Computed values

[mBEEF] TaSn3S2Se6 (P3m1, #156), pressurized to 4.5 GPa: N(E) within ~0.4 eV of E_F = 0.173 states/eV per atom
[TM] ScTiRu6B (P4/nmm, #129): N(E) within ~0.4 eV of E_F = 1.172 states/eV per atom
[vdW-DF-C09] Au9CuAg2 (Cmmm): N(E) within ~0.4 eV of E_F = 0.268 states/eV per atom
[r²SCAN] Ti2Co3Si (P6_3/mmc, #194): N(E) within ~0.4 eV of E_F = 0.956 states/eV per atom, Hill shear modulus = 103.7 GPa, E_VRH = 269.0 GPa, elastic tensor component C11 = 419.1 GPa, elastic tensor component C12 = 106.7 GPa, elastic tensor component C13 = 134.8 GPa
[r2SCAN+D3(BJ)] NbMo3S8 (Imm2, #44): N(E) within ~0.4 eV of E_F = 0.269 states/eV per atom
[GGA-PBEsol] HfCuPb (Pnma, #62): N(E) within ~0.4 eV of E_F = 0.534 states/eV per atom
[HSE06+D3(BJ)] ordered Hf0.8Zr0.2S1.8Te0.2 (P3m1, #156): N(E) within ~0.4 eV of E_F = 0.150 states/eV per atom
[r²SCAN] SrNi3O4 (Pm-3n, #223), in the CaNi3O4 lattice: N(E) within ~0.4 eV of E_F = 0.297 states/eV per atom, electron spin polarization in an energy window around E_F = 13.95 %, largest local magnetic moment (spin contribution) = 0.514 Bohr magnetons
[r²SCAN] ZrPd6Ga (Amm2), +1% biaxial strain in the (001) plane: N(E) within ~0.4 eV of E_F = 0.407 states/eV per atom, ΔE vs. the undeformed cell = 2.662 meV atom⁻¹, avg. in-plane stress (+ = tension) = 2.764 GPa
[rMS-RPBEl] Ag7AuAl2Sb (Cm, #8): N(E) within ~0.4 eV of E_F = 0.290 states/eV per atom
[r²SCAN] Ti5Cu6Al (Immm, #71), +0.8% (010) biaxial strain: N(E) within ~0.4 eV of E_F = 0.675 states/eV per atom, electron spin polarization in an energy window around E_F = 16.83 %, largest local magnetic moment (spin contribution) = 0.965 Bohr magnetons, ΔE vs. the undeformed cell = 0.749 meV atom⁻¹, avg. in-plane stress (+ = tension) = 1.029 GPa
[GGA-PBEsol] MgV5O12 (C2, #5): N(E) within ~0.4 eV of E_F = 0.371 states/eV per atom, electron spin polarization in an energy window around E_F = 50.75 %, largest local magnetic moment (spin contribution) = 1.383 Bohr magnetons
[GGA-PBEsol] Hf3Ta2WN6 (P3m1, #156), uniaxial strain ε = +3% along [11-20]: N(E) within ~0.4 eV of E_F = 0.341 states/eV per atom, ΔE vs. the undeformed cell = 13.57 meV atom⁻¹, uniaxial normal stress (compression negative) = 13.44 GPa
[MS2] Sn3NbS3Se5 (P3m1, #156): N(E) within ~0.4 eV of E_F = 0.200 states/eV per atom
[WC+SOC] Zr4NiGe (P4/mcc, #124), pressurized to 6 GPa: N(E) within ~0.4 eV of E_F = 1.025 states/eV per atom
[r²SCAN] ordered NbMo0.5W0.5PtAl5 (Fmm2, #42), pressurized to 7.5 GPa: N(E) within ~0.4 eV of E_F = 0.399 states/eV per atom
[vdW-DF2] NbSn2PtSe8 (P2/m, #10), in the NbSn2PtS8 lattice: N(E) within ~0.4 eV of E_F = 0.353 states/eV per atom
[r²SCAN] ordered La4ScSbSe0.5S1.5 (C2/m, #12), in the La8Al2Sb2SeS3 lattice: N(E) within ~0.4 eV of E_F = 1.021 states/eV per atom
[vdW-DF-cx] C4H12AuN2O6 (C2/c, #15), in the C4H12CuN2O6 lattice: N(E) within ~0.4 eV of E_F = 0.111 states/eV per atom
[LDA] NbCoNiAl (P-43m, #215) (remark: doubtful): N(E) within ~0.4 eV of E_F = 0.847 states/eV per atom
[AM05] Pu2C3-type diyttrium tricarbide: N(E) within ~0.4 eV of E_F = 0.347 states/eV per atom
[rev-vdW-DF2] SrRuFeO6 (P-31m) (remark: not the ground state): N(E) within ~0.4 eV of E_F = 0.463 states/eV per atom, electron spin polarization in an energy window around E_F = -14.63 %, largest local magnetic moment (spin contribution) = 2.172 Bohr magnetons
[GGA-PBEsol] RuPd3Ir2Si3 (Ima2, #46): N(E) within ~0.4 eV of E_F = 0.690 states/eV per atom, total-energy difference E − E(ordered Amm2) = 1.777 meV atom⁻¹
[r²SCAN] Y3PS2 (C2/c, #15): N(E) within ~0.4 eV of E_F = 0.353 states/eV per atom, total-energy difference E − E(ordered Immm) = 0.090 meV atom⁻¹